DFT results

According to evGW0@r2SCAN, Ga₃P₂As (No. 146) has a calculated largest gap near EF of 1.945 eV and a calculated energy gap between occupied and unoccupied states of 1.945 eV.